Calculated properties

formula & space group & system & theory & remark & result \\
\hline
Cl-terminated Si0.5Ge0.5(100)-(2×1) (one Cl per dimer atom) & - & one impact of a neutral 50 eV Ar atom, incident along the normal, aimed at a point 0.1 Å from the highest Si atom, on a line that passes 0.64 Å from Cl 1.9 Å above the top and 0.10 Å from Si at the top, slab at 0 K, depths below the host's highest atom, negative above it & r²SCAN molecular dynamics & one trajectory, not a mean & net potential-energy increase ΔEp after 34.1 fs 4.40 eV; net potential-energy increase ΔEp after 58.4 fs 15.44 eV; net potential-energy increase ΔEp after 92.4 fs 22.45 eV; net potential-energy increase ΔEp after 174.7 fs 26.97 eV; net potential-energy increase ΔEp after 221.2 fs 26.03 eV; net potential-energy increase ΔEp after 263.2 fs 25.48 eV \\
B4 Nb3 & Immm, No. 71 & - & PBEsol + Boltzmann transport & the same calculation in r2SCAN missed its lab check & ρph along the a axis at 673 K 20.6 micro-ohm cm; phonon-limited electrical resistivity along b at 673 K 26.5 micro-ohm cm; electron-phonon resistivity at 673 K along [001] 29.1 micro-ohm cm; phonon-limited electrical resistivity at 673 K, averaged over directions 24.9 micro-ohm cm \\
I migration from CuI* onto adsorbed Al(CH3CH(CH2)CH3)3, leaving Al(CH3CH(CH2)CH3)3I* and Cu*, at the Al/Cu-terminated η2-CuAl(001) surface with axes b < c < a & - & - & harmonic transition-state theory on rev-vdW-DF2 & this method missed its lab check on barriers; a pose with a barely broken bond is lower; only an estimate, as no saddle converged & log10 of the forward rate constant in site⁻¹ s⁻¹ at 200 °C and unit coverages 5.5; log10 of the forward rate constant in site⁻¹ s⁻¹ at 300 °C and unit coverages 6.6; log10 of the forward rate constant in site⁻¹ s⁻¹ at 400 °C and unit coverages 7.4 \\
(111) surface of CoSi2, terminated by a Si-Co-Si trilayer and initially bare, after adsorbing 24.6 O per square nanometre & - & 1.10 nm² cell & r²SCAN+rVV10 & a rebuilt layer, which a real surface needn't reach; the slab may be too thin & broken backbonds per supercell 48 \\
α-cristobalite SiO2(101) surface with 4.9 single silanol groups per nm² & - & band of the O-H stretch of OH bonded to Si (one mode per cell) at the reacting site after the step O-HfCl3* + H → O-HfCl2* + HCl (earlier: HfCl4 binds at O-H and loses Cl as HCl), 1.6 nm² cell & rev-vdW-DF2 & the product may have lower forms & ⟨d⟩ of the stretching bonds 0.972 Å \\
(100) surface of TiN, bare before 5.6 N per nm² were replaced by O & - & recoil ejection of TiO2 from the surface, kick along the outward normal to the group TiO2 as a whole with ligands that it shared with its neighbours, which has 3 Ti-N and 8 O-Ti bonds to the surface and whose Ti lies 0.27 Å below the highest atom, 0.71 nm² cell at 0 K, one trajectory after a recoil of 17.42 eV & r²SCAN molecular dynamics & - & upward displacement of the TiO2 after 79.86 fs 3.51 Å; upward displacement of the TiO2 after 99.89 fs 4.00 Å; upward displacement of the TiO2 after 122.47 fs 4.51 Å \\
reaction HfCp(NH)Cl3* → Hf(HCl)CpNCl2* on Hf/N-terminated HfN(100) & - & - & harmonic transition-state theory on r²SCAN+rVV10//rev-vdW-DF2 & the same calculation in rev-vdW-DF2 missed its lab check on barriers; an adsorbate's ring lies on the surface, and has nearly left its metal; probably too high; no saddle, and the path may rise further & log₁₀ of the backward rate constant kb (s⁻¹) at 300 °C 8.4 \\
disilicon dinitride oxide & Cmc2_1, No. 36 & Sr-for-Si substitution & DD-RSH-CAM & a charge may not be stable; a further charge may be stable & highest thermodynamically stable charge state 4 e \\
gas-phase ligand exchange MoO2(acac)2 + SiH3N(CH3)2 → MoO2(N(CH3)2)(acac) + SiH3OC(CH3)(CHC(CH3)(O)) & - & acac: acetylacetonate & transition-state theory with Eckart tunneling on ωB97M-V//ωB97X-D3(BJ) & not checked against measurements & log10 k at 100 °C (high-pressure limit, k in cm³ molecule⁻¹ s⁻¹) -27.3; log10 k at 200 °C (high-pressure limit, k in cm³ molecule⁻¹ s⁻¹) -25.2; log10 k at 300 °C (high-pressure limit, k in cm³ molecule⁻¹ s⁻¹) -23.8; log10 k at 400 °C (high-pressure limit, k in cm³ molecule⁻¹ s⁻¹) -22.8 \\
PtAl2 & Fm-3m & interstitial S, S takes a site of Pt and pushes that atom out, under 1 bar of S2, if no compound forms & PBEsol on rescaled r²SCAN geometries & not checked against measurements; the lowest interstitial has a host atom off its site, which may take a high barrier to reach; in the undisturbed crystal it would dissolve less, bind to vacancies much more strongly and perhaps move faster; beyond the dilute limit, so only a formal value & base-10 logarithm of the solid solubility of sulfur at 100 °C in atoms per matrix atom 11.0; base-10 logarithm of the solid solubility of sulfur at 400 °C in atoms per matrix atom 4.3; base-10 logarithm of the solid solubility of sulfur at 800 °C in atoms per matrix atom 1.3 \\
gas-phase dissociative electron attachment e⁻ + La(OH)(OEt)2 → La(OEt)2 + OH⁻ & - & - & CCSD(T)//ωB97X-D3(BJ) & not checked against measurements & thermochemical threshold at 0 K 3.36 eV \\
aqueous-phase oxidation of SiH(GeH3)(OH)-GeH3 (a model cluster for SiGe) with H2SO5 at the Si-Ge bond & - & 3 further explicit waters, etchant at 1 mol/L, its parts already together, multistep oxidation & r²SCAN-D4/SMD//B3LYP-D4 & this method missed its lab check; the change with temperature is unreliable; ωB97M-V's barriers for Ge and SiGe are far above those from measured etch rates & log10 of the reaction rate per bond in 1/s from the Eyring equation at 80 °C with the preassociated etchant complex at 1 M 1.5; log10 of the reaction rate per bond in 1/s from the Eyring equation at 130 °C with the preassociated etchant complex at 1 M 1.9 \\